Simulation summary

When Cs5CuSbAs in R3m, rhombohedral is calculated with HSE06, the hole mass (harmonic mean over directions) is 0.887 m_e and the energy of mixing from Cs5CuSb2 and Cs5CuAs2 in the R-3m structure is 0.249 meV/atom. We ran r2SCAN on the beryllium manganese oxide BeMn3O6 in R3, rhombohedral and found that its hole mass (harmonic mean over directions) is 2.052 m_e and its largest spin moment on one atom is 4.111 μB. When intermetallic Sr2ScLaIr in P4/mmm, tetragonal is calculated with PET-MAD-S 1.6 (machine-learned potential), the volume is 37.6 Å³/atom. When intermetallic Ta7Pt in I4/mmm, tetragonal is calculated with r2SCAN, the density of states within about 0.2 eV of the Fermi level is 0.675 states/eV per atom. When the molybdenum nickel phosphide MoNi2P2 in P-3m1, trigonal is calculated with PBEsol, the elastic constant C44 is 76.61 GPa, the Drude plasma energy (mean over directions) is 1.502 eV, the Drude plasma energy (in the basal plane) is 1.471 eV, the Drude plasma energy (along c) is 1.562 eV, the resistivity times mean free path, ρλ (mean over directions) is 61.11 10⁻¹⁶ Ω m² and the resistivity times mean free path, ρλ (in the basal plane) is 56.95 10⁻¹⁶ Ω m². When the magnesium beryllium carbide MgBeC4 in Cmmm, orthorhombic is calculated with PBEsol, the hole mass (harmonic mean over directions) is 1.496 m_e. When the yttrium vanadium oxide YVO4 in P4/nbm, tetragonal is calculated with r2SCAN, the energy of formation is -3.22 eV/atom. When the lithium titanium nitride Li2TiN2 in P-3m1, trigonal is calculated with PBEsol+U, the static permittivity is 48.6. We ran PBEsol on the strontium tungsten oxide SrW2O6 in C2/m, monoclinic (biaxially strained by -1.5% in the (001) plane) (remark: without LO-TO splitting) and found that its top optical phonon is 770 cm-1. When intermetallic CoPd7 in I4/mmm, tetragonal is calculated with EAM (force field), the shear modulus (Hill average) is 55.45 GPa, the Young's modulus (Hill average) is 152.3 GPa, the elastic constant C11 is 243.5 GPa, the elastic constant C12 is 180.1 GPa, the elastic constant C13 is 178.4 GPa and the elastic constant C33 is 241.9 GPa. We ran HSE06 on Co3NiCu8 in P-3m1 and found that its volume is 12.0 Å³/atom. When Bi2Se3 in P21/m (-4.5% biaxial strain in the (100) plane, other dimensions held) is calculated with HSE06, the theoretical band gap is 1.34 eV. Measurements on unstrained Bi2Se3 (phase not stated) find a band gap of 0.3 eV (bulk, approximate). We ran PBEsol on CaB2Te4 in Cccm, orthorhombic and found that its lowest optical phonon at the zone centre (negative if imaginary) is 41.97 cm⁻¹. When GeSi2 in I41/amd, tetragonal (uniaxial [100] strain of +1%) is calculated with r2SCAN (remark: doubtful: two programs disagree under PBEsol), the lattice thermal conductivity along the c axis at 300 K is 48.32 W/(m K). When the calcium lanthanum silver telluride CaLaAgTe3 in P21/m, monoclinic is calculated with r2SCAN, the lowest optical phonon at the zone centre (negative if imaginary) is 36.51 cm⁻¹, the mean lattice thermal conductivity at 300 K is 1.215 W/(m K) and the mean lattice thermal conductivity at 300 K with a single isotope of each element is 1.224 W/(m K). When the calcium copper carbide CaCu2C2 in Fddd, orthorhombic is calculated with r2SCAN+SOC, the energy of formation is 0.57 eV/atom.